Crystal & Space group & System & Functional & Remark & Result \\
\hline
ReTiMo2Te8 & Pmm2 & +1.12% shear strain between [100] and [010] & DFT (r2SCAN) & - & density of states within about 0.4 eV of the Fermi energy 0.518 states/eV per atom \\
PbTa$_2$SiGe$_4$ & P$\bar{4}$2m, no. 111 & -1% (001) biaxial strain & DFT (r2SCAN) & - & density of states within about 0.2 eV of the Fermi energy 0.634 states/eV per atom \\
BSb & - & 2D form, -1% in-plane biaxial strain & DFT (PBE) & - & CBM depth below vacuum 4.2 eV \\
Al$_4$Pt$_{13}$Eu$_6$ & Im$\bar{3}$m, no. 229 & - & PBE+U & - & lattice parameter a 9.724 angstrom \\
Ir$_2$B$_3$C & Pmn2$_1$, no. 31 & - & r2SCAN+rVV10 & doubtful: it includes the strain energy of another functional's geometry & formation enthalpy 0.1 eV/atom \\
TiHf$_2$C$_3$ & I4/mmm, no. 139 & - & DFT (r2SCAN) & - & minimum optical phonon frequency ω$_{min}$ at the Γ point (imaginary modes negative) 136.4 cm-1 \\
NiCo & Imma, no. 74 & - & DFT (PBEsol) & - & calculated band gap E$_g$ 0.0 eV \\
Cs4BiSbCl12 & P-3m1 & - & hybrid DFT (HSE06) & - & calculated direct band gap 1.579 eV \\
Al$_2$NiRh & P4/mmm, no. 123 & - & DFT (PBE) & - & formation enthalpy -0.9 eV/atom \\
InScY$_2$N$_4$ & I4/mmm, no. 139 & - & DFT (PBE) & - & formation enthalpy -1.2 eV/atom \\
GaInAs$_2$ & P3m1, no. 156 & - & PET-OMat-S+D3(BJ) (machine-learned potential) & - & average volume per atom 26 Å³/atom \\
VWSeTe$_3$ & P3m1, no. 156 & - & rev-vdW-DF2 & - & formation enthalpy -0.3 eV/atom \\
Hf$_2$BiKO$_6$ & Pmm2, no. 25 & - & RPBE & doubtful: it includes the strain energy of another functional's geometry & formation enthalpy -2.5 eV/atom \\
Sc$_2$CN & R$\bar{3}$m, no. 166 & - & DFT (r2SCAN) & - & average volume per atom 12 Å³/atom \\
CuAgCd & Imma, no. 74 & +2% (010) biaxial strain & MACE-MPA-0 (machine-learned potential) & - & average volume per atom 18 Å³/atom \\
NiIr$_{11}$ & P$\bar{6}$m2, no. 187 & uniaxial strain ∥ [1$\bar{1}$00]: +2.4% & SevenNet-l3i5 (machine-learned potential) & - & average volume per atom 14 Å³/atom \\
GeSb$_2$Se$_4$ & R3m, no. 160 & - & rev-vdW-DF2 & doubtful: the gap is so narrow that the bands may be inverted & directional harmonic mean hole mass ⟨1/m$_h$*⟩⁻¹ 0.143 m0 \\
TiZrBa$_2$O$_6$ & P4/mmm, no. 123 & uniaxial strain ∥ [001]: -0.5% & rigid-ion Morse (force field) & - & E(ε) − E(0) 0.276 meV atom⁻¹; uniaxial tensile stress (negative in compression) -1.284 GPa \\
Nb$_3$TaO$_8$ & Cmmm, no. 65 & - & DFT (PBEsol) & without LO-TO splitting & highest Γ-point phonon frequency 676 cm-1 \\
MgBaTe$_2$O$_7$ & Ama2, no. 40 & uniaxial [100] strain of +3%, laterally clamped & LAK & - & effective mass of electrons 1.01 m0 \\
GeSn$_2$ZnO$_4$ & Imm2, no. 44 & at 3 GPa & r2SCAN+rVV10 & - & average volume per atom 15 Å³/atom \\
TaTiSi4 & Amm2 & on the lattice of ZrTiSi4 & DFT (PBE) & - & density of states within about 0.2 eV of the Fermi energy 0.507 states/eV per atom \\
In3PAs2 & Imm2 & - & DFT (PBE) & - & K$_0$ 52 GPa \\
In$_{2}$GaAlSb$_{4}$ & #42 & - & DFT (PBE) & - & volumetric mass density 5.085 g/cm³; mean distance to the closest neighbouring atom 2.740 angstrom; lattice parameter a 9.101 angstrom; b 18.20 angstrom; c lattice constant 12.83 angstrom \\